{"formula": "Pm-3m CsPbCl3(110) on Pnma GeSe(001)", "xc": "r2SCAN+rVV10", "interface separation energy [J m-2]": 0.20, "minimum interfacial distance [Å]": 3.20, "interfacial dipole [eV]": -0.12}
{"formula": "PdGa5 on c-BN(110)", "xc": "r2SCAN with HSE06 band edges", "remark": "this method failed its lab check", "Ec − EF at the interface [eV]": 2.23, "EF − Ev at the interface [eV]": 3.55}